Computed values

## MgSnAs2 [R3m, No. 160]
SevenNet-0 (machine-learned potential) results
remark: without LO-TO splitting
top optical phonon: 273 cm-1

## Ba2ZrTiO6 [P4/mmm], -0.5% uniaxial strain along [001]
rigid-ion Morse (force field) results
volume: 13.8 Å³/atom